We ran r²SCAN on Rb<sub>3</sub>TeO<sub>3</sub>F<sub>3</sub> (space group R3) and found that its volume per atom is 19.0 Å³/atom.
When BeZn<sub>3</sub>TeS<sub>3</sub> (space group R3m) (Cm-ordered, unlike-pair fraction 50%) is calculated with PET-MAD-S 1.6 (machine-learned potential), the volume per atom is 20.2 Å³/atom.